Pb2SnSe2Te (P-3m1, #164), I incorporated on the Te sublattice, substituted fraction x = 1/4 by HSE06 hybrid DFT -> substitution energy 0.39 eV
1T-vanadium diselenide (P-3m1, #164), Sn incorporated on the Se sublattice, substituted fraction x = 1/18 by BEEF-vdW (remark: doubtful: it includes the strain energy of another functional's geometry) -> substitution energy 0.98 eV
RuCo2CuAl4 (P4/mmm), Au substituting for Co (site 1 of 2), 1 in 8 by r2SCAN meta-GGA -> substitution energy 0.52 eV
Ga4Al2BP7 (R3m), Cd substituting for Ga (site 4 of 4), 1 in 16 by DFT-LDA (remark: doubtful: it includes the strain energy of another functional's geometry) -> substitution energy 1.85 eV
scandium(III) telluride (P-1, #2), Bi incorporated on the Te sublattice (4-fold site), substituted fraction x = 1/18 by DFT-LDA (remark: doubtful: it includes the strain energy of another functional's geometry) -> substitution energy 1.81 eV
Ca3BPO3 (P63/mmc, #194), Al incorporated on the B sublattice, substituted fraction x = 1/6 by r²SCAN+rVV10 -> substitution energy 1.68 eV
antimony triselenide (P21/m, #11), As incorporated on the Se sublattice (site 3 of 3), substituted fraction x = 1/24 by r2SCAN meta-GGA (remark: doubtful: the cells may differ in a second way, such as a distortion that only some of them made, so their differences needn't come from the stated change) -> substitution energy 0.95 eV
Y2Sn3Sb (I41/amd, #141), Ge incorporated on the Sn sublattice (12-fold site), substituted fraction x = 1/12 by HSE06 hybrid DFT (remark: doubtful: it includes the strain energy of another functional's geometry) -> substitution energy 0.04 eV
BaRh2In9 (P6/mmm), Ge substituting for In (10-fold site), 1 in 18 by DFT (PBEsol) -> substitution energy 0.48 eV
ZrIBr2 (Amm2), Se substituting for Br (site 1 of 3), 1 in 16 by r²SCAN+rVV10 -> substitution energy 0.41 eV
VMo7 (P4/mmm, #123), W incorporated on the Mo sublattice (site 2 of 4), substituted fraction x = 1/28 by BEEF-vdW (remark: doubtful: it includes the strain energy of another functional's geometry) -> substitution energy -0.02 eV
Ag7Cu2 (P-3m1), Pt substituting for Ag (site 2 of 4), 1 in 28 by r²SCAN+SOC (remark: doubtful: it includes the strain energy of another functional's geometry) -> substitution energy -0.40 eV
La2Cd2PSbO2 (P4mm, #99), F incorporated on the O sublattice, substituted fraction x = 1/8 by r²SCAN+D3(BJ)-ATM -> substitution energy 0.58 eV
In2Ga2Al3As7 (Cm, #8), P incorporated on the As sublattice (site 3 of 4), substituted fraction x = 1/14 by WC (remark: doubtful: it includes the strain energy of another functional's geometry) -> substitution energy -0.19 eV
Rb2LiInF6 (Fm-3m, #225), Ca incorporated on the Rb sublattice, substituted fraction x = 1/8 by DFT (PBEsol) -> substitution energy -0.23 eV
Ba3Ir4Ge16 (Fmmm, #69), Sr incorporated on the Ba sublattice (18-fold site), substituted fraction x = 1/6 by HSE06 hybrid DFT -> substitution energy 0.34 eV
MgZn5S4Se2 (Cm, #8), Ga incorporated on the Zn sublattice (site 4 of 5), substituted fraction x = 1/10 by MACE-MPA-0 (machine-learned potential) -> substitution energy 0.49 eV
cubic perovskite BaNbO3 (Pm-3m), Yb substituting for Ba, 1 in 8 by DFT (PBEsol) -> substitution energy 1.14 eV
Tl3BS3 (P21/m, #11), Al incorporated on the B sublattice, substituted fraction x = 1/4 by DFT-LDA (remark: doubtful: it includes the strain energy of another functional's geometry) -> substitution energy -0.72 eV
TiNbGaAl (Pmmm), Mn substituting for Ti, 1 in 8 by DFT (PBEsol) -> substitution energy 1.09 eV
tetragonal spinel MnV2O4 (I41/amd, #141), Ti incorporated on the vanadium sublattice, substituted fraction x = 1/8 by r²SCAN+rVV10 (remark: not the ground state; doubtful: the reference from which the result counts may be unsound) -> substitution energy -1.97 eV
YCd2BiO6 (R3), W substituting for Bi, 1 in 4 by LAK (remark: doubtful: it includes the strain energy of another functional's geometry) -> substitution energy -4.97 eV
Sc2AlN3 (Pmmn), In substituting for Sc (site 2 of 2), 1 in 16 by r²SCAN-L (remark: doubtful: it includes the strain energy of another functional's geometry) -> substitution energy 4.78 eV
Cd4HgS4Se (P1, #1), Cl incorporated on the S sublattice (site 4 of 4), substituted fraction x = 1/16 by DFT (PBEsol) -> substitution energy 0.05 eV
CaCu2Al2 (I4/mmm, #139), Ge incorporated on the Al sublattice, substituted fraction x = 1/10 by DFT (PBEsol) -> substitution energy -0.20 eV
CsRbH2 (P4/mmm, #123), K incorporated on the Cs sublattice, substituted fraction x = 1/8 by MACE-MPA-0 (machine-learned potential) -> substitution energy 0.12 eV
InGa6Sb7 (P1), B substituting for Ga (site 1 of 3), 1 in 12 by DFT (PBEsol) -> substitution energy 1.59 eV
HfNiCuIn (P-3m1, #164), Ta incorporated on the Hf sublattice, substituted fraction x = 1/8 by SG4 (remark: doubtful: it includes the strain energy of another functional's geometry) -> substitution energy 1.11 eV
NiGa4Al (I4/mcm), In substituting for Ga, 1 in 16 by TM (remark: doubtful: it includes the strain energy of another functional's geometry) -> substitution energy 0.50 eV
cubic triniobium tin, Ca incorporated on the Nb sublattice, substituted fraction x = 1/24 by r2SCAN meta-GGA -> substitution energy 1.58 eV
Si6C (R3m), S substituting for C (site 1 of 2), 1 in 8 by r2SCAN meta-GGA -> substitution energy -2.52 eV
NiSnSb (R-3m, #166), Pb incorporated on the Sb sublattice, substituted fraction x = 1/8 by HSE06 hybrid DFT (remark: doubtful) -> substitution energy 0.26 eV